Simulation summary

We ran LDA on Ge3Sb2Se6 (No. 8) and found that its density of states N(E) averaged over approximately EF ± 0.4 eV is 0.172 states/eV per atom.